DFT results

r²SCAN predicts that tetragonal FeNiIr2 [I-4m2, No. 119] has a shortest Fe–Ir distance of 2.62 angstrom and a shortest Ni–Ir distance of 2.62 angstrom.